{"compound": "Cu2GeS3", "space_group": "Imm2", "system": "Si substituting for Cu, 1 in 10", "method": "DFT (r2SCAN)", "density of states within about 0.4 eV of the Fermi level [states/eV per atom]": 0.167}
{"compound": "Si3Y4", "space_group": "I-43d", "system": "neutral interstitial O atom, 28-atom supercell", "method": "DFT-PBEsol", "remark": "doubtful: the average over energy may be far from the value at the Fermi level itself, and can even change the other way", "density of states within about 0.4 eV of the Fermi level [states/eV per atom]": 0.409}
{"compound": "CuPd2Sc3", "space_group": "P-3m1", "method": "DFT (r2SCAN)", "density of states within about 0.4 eV of the Fermi level [states/eV per atom]": 0.660}
{"compound": "PtAgCu2", "space_group": "P4/mmm", "system": "Pd substituting for Ag, 1 in 8", "method": "r²SCAN+rVV10", "density of states within about 0.4 eV of the Fermi level [states/eV per atom]": 0.393}
{"compound": "ordered Hf0.75Ti0.25SeTe", "space_group": "P3m1", "system": "substitutional P on the Se site (site 3 of 4), substitution level 1/12", "method": "r²SCAN+D3(BJ)", "density of states within about 0.4 eV of the Fermi level [states/eV per atom]": 0.260}
{"compound": "Ba2InTe4", "space_group": "P2_1/m", "system": "substitutional Y on the Ba site (11-fold site), substitution level 1/8", "method": "TASK", "remark": "doubtful: the cells may differ in a second way, such as a distortion that only some of them made, so their differences needn't come from the stated change", "density of states within about 0.4 eV of the Fermi level [states/eV per atom]": 0.117}
{"compound": "Cu2In2Sb", "space_group": "C2/m", "method": "HISS", "density of states within about 0.4 eV of the Fermi level [states/eV per atom]": 0.304}
{"compound": "Fe8Mn3Si5", "space_group": "Pm-3m", "system": "neutral Si-on-Fe antisite, 32-atom supercell", "method": "DFT (r2SCAN)", "remark": "doubtful", "density of states within about 0.4 eV of the Fermi level [states/eV per atom]": 0.477, "spin polarisation near the Fermi level [%]": 71.72, "net spin moment of the cell [μB]": 20, "largest spin moment on one atom [μB]": 2.960}
{"compound": "Al4MoRu5", "space_group": "P4/mmm", "system": "substitutional In on the Al site (8-fold site), substitution level 1/16", "method": "DFT (r2SCAN)", "density of states within about 0.4 eV of the Fermi level [states/eV per atom]": 0.670}
{"compound": "ordered Zr3NiSi2.5Ge0.5", "space_group": "P1", "system": "intermediate defect pair", "method": "HSE12s", "density of states within about 0.4 eV of the Fermi level [states/eV per atom]": 0.369}
{"compound": "HfN3Ti2", "space_group": "P-1", "system": "neutral Ti-site vacancy (site 2 of 2), 24-atom supercell", "method": "optB88-vdW", "density of states within about 0.4 eV of the Fermi level [states/eV per atom]": 0.371}
{"compound": "Ga3NiSn2Y3", "space_group": "P31m", "system": "neutral Sn-site vacancy, 27-atom supercell", "method": "hybrid DFT (HSE06)", "density of states within about 0.4 eV of the Fermi level [states/eV per atom]": 0.403}
{"compound": "FePPd", "space_group": "P4/nmm", "system": "substitutional As on the P site, substitution level 1/8", "method": "DFT-PBEsol", "density of states within about 0.4 eV of the Fermi level [states/eV per atom]": 0.915, "spin polarisation near the Fermi level [%]": -36.92, "net spin moment of the cell [μB]": 4.758, "largest spin moment on one atom [μB]": 0.583}
{"compound": "6R-tantalum diselenide", "space_group": "R3m", "system": "substitutional Au on the Ta site (site 1 of 2), substitution level 1/8", "method": "optB88-vdW", "density of states within about 0.4 eV of the Fermi level [states/eV per atom]": 0.552}
{"compound": "Cu10MgSr", "space_group": "Pmmm", "method": "HISS", "density of states within about 0.4 eV of the Fermi level [states/eV per atom]": 0.256}
{"compound": "Pd2Te3", "space_group": "R-3c", "system": "S substituting for Te, 1 in 18", "method": "MS-PBEl", "density of states within about 0.4 eV of the Fermi level [states/eV per atom]": 0.512}